W₂S₃Te, substitutional Se impurity at the S site (site 2 of 3) in a sheet, 4.17% Se substitution | r²SCAN (remark: doubtful) | valence band maximum below the vacuum level 6.0 eV
wolframite-type ScTaO₄, (110) face, t_film = 11.0 Å | MS2 | valence band maximum below the vacuum level 6.6 eV
PtSSe, sheet | HISS | valence band maximum below the vacuum level 6.7 eV
WMoS₂Se₂ (P2/m, No. 10), sheet, 1 monolayer | r2SCAN+D3(BJ) (remark: doubtful) | valence band maximum below the vacuum level 6.1 eV